formula	case	method	remark	result
magnesium monoxide	Ag_{Mg} center, charge state -1	r²SCAN	such values missed their lab check, which had only other elements; the frozen core may make Mg's shifts 10 to 20% too large	initial-state E_B(defective) − E_B(pristine) for Mg 2p, averaged over 9 atoms 3.0 Å from the defect center -0.30 eV; initial-state E_B(defective) − E_B(pristine) for Mg 2p, averaged over 2 atoms 4.3 Å from the defect center -0.61 eV
amorphous Ga-Zn oxide (Ga:Zn = 1:1)	O atom (bonded to 2 Ga and 2 Zn; 3.61 Å from the defect) at interstitial H (charge +1; as a hydroxyl; nearest metals Ga at 2.4 Å, Zn at 2.6 Å, Zn at 2.6 Å, Ga at 2.6 Å and Zn at 2.7 Å)	r²SCAN	such values missed their lab check; a learned potential made the glass	nuclear quadrupole coupling constant C_Q of ¹⁷O 4.79 MHz; η (EFG) 0.56
polar orthorhombic HfO₂ (space group 29) with cation-site La at 6.25% and compensating O vacancies on 1.56% of the O sublattice	-1% biaxially strained (111) film, disorder represented by a single Hf₃₀La₂O₆₃ SQS, concerted polarization flip, polar and spacer layers exchanging roles	r²SCAN+rVV10	-	cell volume per cation at the saddle point 33.57 Å^3; theoretical VBM–CBM gap (at the transition state) 4.5 eV
one P atom on free-standing monolayer 1H-MoS₂ with a double S vacancy spanning both faces at minimum separation	as landed	rev-vdW-DF2 on r²SCAN+rVV10 geometries	-	total spin moment M_s 1 Bohr magnetons
clean Ru(0001) surface	W atom (bonded to 4 N, and to Ru of the surface) of intact adsorbed W(NtBu)2(NMe2)2, areal coverage of 0.63 per square nanometer	r²SCAN+rVV10	partly dissociated, with a bond stretched by over 18%; at best metastable, as a reacted form is lower	minimum W–N bond length 1.90 angstrom; largest bond length d(W–N) 2.36 angstrom; d(W–Ru_surf) 2.35 angstrom; height above the topmost non-hydrogen atom of the adsorbate-free surface 2.1 angstrom
single O atom bound to the Mo(110) slab already carrying 2.3 C2H5C5H4 fragments per nm²	A = 1.75 nm²	RPBE//rev-vdW-DF2	the same calculation in rev-vdW-DF2 missed its lab check on clean surfaces	formation energy w.r.t. H₂O(g) + H₂(g) -1.14 eV
m-zirconium(IV) oxide	C_{O}-C_{O} pair, charge +1, spin 1/2, on the O site with 3 Zr at a mean 2.09 Å and the O site with 3 Zr at a mean 2.09 Å, about C1 symmetry, nucleus: Zr with 6 O at 2.06 to 2.22 Å and 1 C at 2.38 Å, 2.38 Å from the atom with the most spin	DD-PBE0 on HSE06 geometries	not checked against measurements	quadrupole interaction constant eQV_zz/h for zirconium-91 -48.3 MHz
an extra Ag atom in amorphous La2Si2O7	charge +1, mean over cells	RPA on r²SCAN's orbitals	not checked against measurements; a learned potential made the glass; from 1 of 2 cells	change from r2SCAN in the barrier to migrate 10 Å from the lowest site 0.06 eV